Calculated properties

compound	symmetry	theory	remark	E_mix (ref. SnGe3Se2S2 and SnPb3Se2S2, both Pm) [meV per atom]
SnPbGe2Se2S2	P1	HSEsol	doubtful: it includes the strain energy of another functional's geometry	8.255